Computed values

Formula; Case; Method; Remark; Result
shorted PbTiO3 FeCAP (P4mm phase, (001) orientation) with SrO-terminated SrRuO3(001) on both sides; film of 17 cation layers ending in TiO2, SrRuO3 (cubic perovskite) electrodes matched to the film's in-plane lattice, ideal abrupt monodomain model, Nb substituted for every terminal cation at the top interface, polarized toward the bottom interface, layers indexed from the top interface; r²SCAN+rVV10; not checked against measurements; "out-of-plane polar cation-anion offset in cation plane 13 0.29 Å; out-of-plane polar cation-anion offset in cation plane 14 0.37 Å; out-of-plane polar cation-anion offset in cation plane 15 0.27 Å; out-of-plane polar cation-anion offset in cation plane 16 0.32 Å; out-of-plane polar cation-anion offset in cation plane 17 0.20 Å"
polar tetragonal (P4mm) PbTiO3(001) slab between the (001) faces of two short-circuited iridium electrodes; 16 cation planes thick, ending in TiO2 below and PbO above, fcc Ir strained to fit the film, abrupt single-domain model, polarized away from the top interface, planes counted from the interface that the polarization points away from; r²SCAN+rVV10; not checked against measurements; "out-of-plane polar cation-anion offset in cation plane 13 0.30 Å; out-of-plane polar cation-anion offset in cation plane 14 0.22 Å; out-of-plane polar cation-anion offset in cation plane 15 0.22 Å; out-of-plane polar cation-anion offset in cation plane 16 0.22 Å"